Computed values

compound	symmetry	system	method	remark	result
α-Al2O3	R-3c	Ca_Al defect, charge +1, spin 1, about C1 symmetry, nucleus: O with 3 Al at 1.87 to 1.96 Å, 1 O at 2.13 Å and 1 Ca at 2.16 Å, 2.13 Å from the atom with the most spin	HSE06 hybrid DFT	-	¹⁷O Fermi contact term -33.3 MHz; A_dip(¹⁷O) (A∥ = A_iso + 2A_dip) -38.9 MHz; nuclear quadrupole coupling constant of ¹⁷O -7.47 MHz; asymmetry parameter η 0.26; site spin magnetisation (Voronoi-cell integration) 0.468 electrons; s-orbital spin population in the atom's PAW sphere 0.011 electrons
o-HfO2	Pca2_1	Mg_Hf–Ta_Hf center, charge 0, spin 1/2, about C1 symmetry, nucleus: O with 3 Hf at 2.05 to 2.15 Å, 2.76 Å from the atom with the most spin	DD-PBE0 on HSE06 geometries	this charge is never the stable one; the electron may be partly the host's own	¹⁷O Fermi contact term -5.11 MHz; A_dip(¹⁷O) (A∥ = A_iso + 2A_dip) -4.52 MHz; nuclear quadrupole coupling constant of ¹⁷O 2.31 MHz; site spin magnetisation (Voronoi-cell integration) 0.024 electrons